DFT results

When the first transition state in the aqueous cleavage of the Ga-N bond of GaCl2(H2O)-NHGa(OH)2(H2O) (a cluster model of GaN) by H2O2 (keeping its O-O bond) (3 further explicit waters, etchant at 1 mol/L, a path on which the metal first binds the new group; at this point: Ga-O forms and H transfer) is calculated with B3LYP-D4/C-PCM, the Ga–N distance to the leaving group is 1.993 Å, the unsigned wavenumber of the imaginary mode is 613 cm^-1, the forming Ga–O bond distance is 2.231 Å and the forming bond–leaving group bond angle is 90 deg.